Computed values

According to r²SCAN, ZnNbN (space group P3m1) (remark: the magnetic order is undecided) has a maximum local magnetic moment of 0.08 μB, a μ_0M_s of 0.00 T, a magnitude of the spin polarisation P at the Fermi energy of 13 % and an energy change from FM to the most stable non-FM ordering of 0.0 meV per magnetic atom.
At the r²SCAN level, Ca₃Hf₂Ge (space group Pmmn) (remark: the magnetic order is undecided) shows a maximum local magnetic moment of 0.03 μB, a μ_0M_s of 0.01 T and a magnitude of the spin polarisation P at the Fermi energy of 4 %.
At the r²SCAN level, RbTiTe2 (space group C2/m) (remark: the magnetic order is undecided) shows a maximum local magnetic moment of 0.90 μB, a μ_0M_s of 0.00 T and an energy change from FM to the most stable non-FM ordering of -1 meV per magnetic atom.
According to r²SCAN+U, AlCrO₃ (space group P321) has a maximum local magnetic moment of 2.40 μB, a μ_0M_s of 0.00 T and an energy change from FM to the most stable non-FM ordering of -150.9 meV per magnetic atom.
At the r²SCAN+rVV10 level, Mg₂Fe₂Se₅ (space group C2) shows a maximum local magnetic moment of 3.25 μB, a μ_0M_s of 0.00 T and an energy change from FM to the most stable non-FM ordering of -301 meV per magnetic atom.
According to r²SCAN, Mn₂BN (space group P6₃/mmc) has a maximum local magnetic moment of 2.31 μB, a μ_0M_s of 0.00 T, a magnitude of the spin polarisation P at the Fermi energy of 0.00 % and an energy change from FM to the most stable non-FM ordering of -186 meV per magnetic atom.
At the r²SCAN level, ReCoCu₂AuGe (space group C2/m) shows a maximum local magnetic moment of 1.04 μB, a μ_0M_s of 0.00 T, a magnitude of the spin polarisation P at the Fermi energy of 0.00 % and an energy change from FM to the most stable non-FM ordering of -5 meV per magnetic atom.
According to r²SCAN+U, BaSrTiF₆ (space group Imm2) (remark: the magnetic order is undecided) has a maximum local magnetic moment of 1.50 μB, a μ_0M_s of 0.17 T and an energy change from FM to the most stable non-FM ordering of 0.0 meV per magnetic atom.
At the r²SCAN+rVV10 level, ScMn₃P₃ (space group P2₁/m) shows a maximum local magnetic moment of 3.96 μB, a μ_0M_s of 0.00 T, a magnitude of the spin polarisation P at the Fermi energy of 0.00 % and an energy change from FM to the most stable non-FM ordering of -141 meV per magnetic atom.
At the r²SCAN level, BaFeSn (space group Cmcm) (remark: the magnetic order is undecided) shows a maximum local magnetic moment of 3.08 μB, a μ_0M_s of 0.36 T, a magnitude of the spin polarisation P at the Fermi energy of 23 % and an energy change from FM to the most stable non-FM ordering of 0.0 meV per magnetic atom.
According to r²SCAN, NiZrN2 (space group R-3m) has a maximum local magnetic moment of 1.48 μB, a μ_0M_s of 0.00 T and an energy change from FM to the most stable non-FM ordering of -32.7 meV per magnetic atom.
According to r²SCAN, Ca₃CTe (space group P-1) has a maximum local magnetic moment of 0.05 μB, a μ_0M_s of 0.00 T and a magnitude of the spin polarisation P at the Fermi energy of 0.00 %.